First-principles data

- CoTa2S6 in C2/m: r2SCAN+rVV10 shear modulus 26.9 GPa, Young's modulus (Y) 67.8 GPa, ν 0.26, volumetric mass density 5.93 g cm⁻³, B 32.6 GPa, elastic anisotropy index Aᵁ 5.7